Simulation summary

## gaseous ZrMe3⁺, singlet, cation of: trimethylzirconium
ωB97X-D3(BJ) results
center-to-ligand Zr-C separation: 2.137 angstrom
angle subtended at Zr by two C atoms: 103 deg

## gaseous Zr(CF3)(OMe)3
PBE0-D3(BJ) results
Zr-C bond length (central atom to ligand): 2.334 angstrom
Zr-O bond length (central atom to ligand): 1.906 angstrom
intrinsic atomic orbital (IAO) charge of the central Zr atom: 1.52 e
QTAIM atomic charge q(Zr) at the central atom: 2.54 e